Simulation summary

crystal & method & remark & result \\
\hline
rhombohedral In₆WO₁₂(0001) on an orthorhombic potassium peroxide (111) substrate & r2SCAN+rVV10 & - & ideal work of separation 0.48 J/m²; shortest interfacial contact distance 2.64 Å; dipole-induced potential shift at the interface 2.11 eV \\
interface between Ca₅Au₃ and silicon(001) & r2SCAN with HSE06 band edges & this method failed its lab check & E_c − E_F at the interface 0.08 eV; E_F − E_v at the interface 1.04 eV \\
2D heterostructure zirconium diselenide/Mo₀.₇₅W₀.₂₅Se₂ & r2SCAN+rVV10 & - & interlayer binding energy 15.77 meV/Å^2; d_int 3.456 Å; interface dipole (ID) 0.066 eV \\
P63/mmc La(0001) on I4/mcm V5Si3(110) & r2SCAN+rVV10 & - & ideal work of separation 3.04 J/m²; shortest interfacial contact distance 2.54 Å; work function of La minus that of V₅Si₃ -1.43 eV \\
SrZrO3/BaHf0.75Sn0.25O3 on BaHf0.75Sn0.25O3(001) & a dielectric-dependent hybrid + spin-orbit coupling & - & VBO (SrZrO₃ − BaHf₀.₇₅Sn₀.₂₅O₃) -0.096 eV; calculated band gap E_g of SrZrO₃ 5.873 eV; calculated band gap E_g of BaHf₀.₇₅Sn₀.₂₅O₃ 5.987 eV \\
crystalline Ru₃Ti on a-ZrO₂, with 7 interfacial O atoms per nm² & DFT (r2SCAN) & a learned potential made the glass & work function of the separated electrode 4.935 eV; work of separation W_sep without relaxation 3.669 J/m² \\
Cmce Ga(100) on Cmcm SrSn(010) & r2SCAN+rVV10 & - & ideal work of separation 1.11 J/m²; shortest interfacial contact distance 2.99 Å; work function of Ga minus that of SrSn 2.40 eV \\
indium phosphide/In₀.₃₁₂₅Al₀.₆₈₇₅As₀.₈₇₅P₀.₁₂₅ heterojunction, pseudomorphic on InP(001) & HSE06 + spin-orbit coupling & - & CBO (In₀.₃₁₂₅Al₀.₆₈₇₅As₀.₈₇₅P₀.₁₂₅ − InP) 0.519 eV; VBO (InP − In₀.₃₁₂₅Al₀.₆₈₇₅As₀.₈₇₅P₀.₁₂₅) -0.140 eV; calculated band gap E_g of InP 1.384 eV; calculated band gap E_g of In₀.₃₁₂₅Al₀.₆₈₇₅As₀.₈₇₅P₀.₁₂₅ 1.763 eV \\
interface between RhIn and gallium arsenide (001) & DFT (r2SCAN) & - & interfacial energy σ 0.92 J/m² \\
interface between Ni₃Ge and 6H-SiC(0001) & DFT (r2SCAN) & - & interfacial energy σ 1.14 J/m² \\
Cmc21 Si2N2O(110) on Fm-3m ZrO2(110) & r2SCAN+rVV10 & - & ideal work of separation 2.37 J/m²; shortest interfacial contact distance 1.64 Å; dipole-induced potential shift at the interface 1.94 eV \\
film of platinum(001) on rhombohedral trifluoride-structured aluminum fluoride (112̄0) & r2SCAN+rVV10 with HSE06 band edges & - & E_c − E_F at the interface 2.60 eV \\
bilayer of LiClO₂ & r2SCAN+rVV10 & this method failed a lab check: normal stiffness & layer-breathing force constant per unit area (K_z) 57.5 GPa/nm \\
amorphous InPrO3 on GaN & dielectric-dependent PBE0 & a learned potential made the glass; 4f levels left out & calculated insulator band gap 3.830 eV \\
interface between tungsten carbide and germanium(111) & r2SCAN with HSE06 band edges & this method failed its lab check & E_c − E_F at the interface 0.57 eV; E_F − E_v at the interface 0.09 eV \\
Al₀.₄₃₇₅Ga₀.₅₆₂₅As₀.₇₅P₀.₂₅/aluminum arsenide heterojunction, pseudomorphic on GaAs₀.₆₂₅P₀.₃₇₅(001) & HSE06 + spin-orbit coupling & - & CBO (AlAs − Al₀.₄₃₇₅Ga₀.₅₆₂₅As₀.₇₅P₀.₂₅) -0.272 eV; VBO (Al₀.₄₃₇₅Ga₀.₅₆₂₅As₀.₇₅P₀.₂₅ − AlAs) 0.191 eV; calculated band gap E_g of Al₀.₄₃₇₅Ga₀.₅₆₂₅As₀.₇₅P₀.₂₅ 1.926 eV; calculated band gap E_g of AlAs 1.845 eV \\
interface between TiCr₂ and AlGaAs₂(110) & r2SCAN with HSE06 band edges & this method failed its lab check & E_c − E_F at the interface 0.77 eV; E_F − E_v at the interface 0.97 eV \\
rhombohedral perovskite praseodymium aluminate (101̄4) on a cubic aluminum phosphide (110) substrate & r2SCAN+rVV10 & - & ideal work of separation 1.92 J/m²; shortest interfacial contact distance 1.78 Å; dipole-induced potential shift at the interface -1.83 eV \\
R32 Ni3Se2(10-11) on Fm-3m GeTe(100) & r2SCAN+rVV10 & - & shortest interfacial contact distance 2.60 Å; dipole-induced potential shift at the interface 0.52 eV \\
Pm-3m ZrRh3(100) on Pnma Sb2Se3(100) & r2SCAN+rVV10 with HSE06 band edges & this method failed a lab check: a barrier's change between two metals on one substrate & E_c − E_F at the interface 1.10 eV; E_F − E_v at the interface 0.24 eV \\
rhombohedral silver indium oxide (011̄2) with an orthorhombic Si₂CN₄(100) overlayer & r2SCAN+rVV10 with HSE06 band edges & - & VBO (Si₂CN₄ − AgInO₂) -0.57 eV; CBO (Si₂CN₄ − AgInO₂) 3.58 eV \\
film of gold(111) on scheelite-structured strontium molybdate (112) & r2SCAN+rVV10 with HSE06 band edges & - & E_c − E_F at the interface 1.96 eV \\
hexagonal yttrium disilicide (101̄0) on a monoclinic hafnium oxide (111) substrate & r2SCAN+rVV10 & this method failed a lab check: work of separation & ideal work of separation 0.87 J/m² \\
hexagonal tantalum disilicide (101̄0) on a cubic strontium selenide (100) substrate & r2SCAN+rVV10 & - & shortest interfacial contact distance 2.64 Å; dipole-induced potential shift at the interface 1.18 eV \\